Simulation summary

| crystal | system | theory | remark | result |
|---|---|---|---|---|
| C6H6 adsorbed on Si-terminated Mo3Si(110) | - | rev-vdW-DF2 | this method missed its lab check | binding energy to the surface (negative if bound) -0.53 eV; formation energy with CH4(g) and H2(g) as reference states 5.83 eV |
| CH3CH2CH3 on Si-terminated h-MoSi2(10-11) | - | RPBE//rev-vdW-DF2 | the same calculation in rev-vdW-DF2 missed its lab check | binding energy to the surface (negative if bound) 0.17 eV; formation energy with CH4(g) and H2(g) as reference states 1.77 eV |
| trisilylamine adsorbed on bare Cu2O(111) | non-dissociative adsorption, θ = 0.81 nm⁻² | rev-vdW-DF2//r2SCAN+rVV10 | not checked against measurements; partly dissociated, with a bond stretched by over 18%; the surface is metastable, as it has a lower form; at best metastable, as a reacted form is lower in r2SCAN+rVV10 | ΔE_ads (negative means binding) -1.41 eV |
| HF adsorbed on Ge(111), with one H on each top Ge atom | coverage 0.80 per nm², intact | RPBE-D3//r2SCAN+rVV10 | not checked against measurements | ΔE_ads (negative means binding) -0.12 eV |
| W(NtBu)2(NMe2)2 adsorbed on TiN(111), with a full layer of O in the places of the next N, and H on one O in three | non-dissociative adsorption, θ = 0.62 nm⁻² | rev-vdW-DF2 | not checked against measurements; an idealized termination; at best metastable, as a reacted form is lower in r2SCAN+rVV10 | ΔE_ads (negative means binding) -1.14 eV |
| Si2Cl6 on dried a-SiO2, free OH density 1.4 × 10¹⁴ cm⁻², with strained, exposed Si | non-dissociative adsorption, θ = 0.69 nm⁻² | rev-vdW-DF2//r2SCAN+rVV10 | the same calculation in r2SCAN+rVV10 missed its lab check; one small patch, and a learned potential made the glass; the surface is metastable, as it has a lower form; at best metastable, as a reacted form is lower in r2SCAN+rVV10 | ΔE_ads (negative means binding) -0.66 eV |
| Ir(MeCp)(cod) adsorbed on Ir(111) | cod: 1,5-cyclooctadiene | rev-vdW-DF2 | this method missed its lab check | binding energy to the surface (negative if bound) -1.29 eV; formation energy (reference species: Ir(s), CH4(g), H2(g)) 13.50 eV |
| SiH4 adsorbed on the clean Si-Co-Si-terminated CoSi2(111) surface | non-dissociative adsorption, θ = 0.91 nm⁻² | vdW-DF2 | not checked against measurements; at best metastable, as a reacted form is lower in r2SCAN+rVV10 | ΔE_ads (negative means binding) -0.19 eV |
| atomic H adsorbed on bare rutile GeO2(110) | adsorbate density 0.93 nm^-2 | r2SCAN+rVV10 | not checked against measurements; a self-trapped state could be lower; the gap nearly closes, so it's sensitive to the cell and method; depends on the slab's thickness | ΔE_ads (negative means binding) -2.60 eV; adsorption energy E_ads, with ½ E(H2) as the adsorbate reference -0.26 eV |
| CHCCCH/Mo(321) | - | optB88-vdW//rev-vdW-DF2 | the same calculation in rev-vdW-DF2 missed its lab check | binding energy to the surface (negative if bound) -5.38 eV; formation energy with CH4(g) and H2(g) as reference states 3.33 eV |
| HfCp2Me2 adsorbed on Ru(0001), with a quarter layer of O in hcp hollows (2×2) | non-dissociative adsorption, θ = 0.99 nm⁻² | r2SCAN+rVV10 | not checked against measurements; at best metastable, as a reacted form is lower in r2SCAN+rVV10 | ΔE_ads (negative means binding) -1.74 eV |
| AlH2(CH3CH(CH3)O) adsorbed on Al-terminated γ-TiAl(110) | - | rev-vdW-DF2 | this method missed its lab check; some starts fell apart, so it may be short-lived | binding energy to the surface (negative if bound) -2.37 eV; E_form using solid Al and CH4, H2O and H2 gases as references -0.17 eV |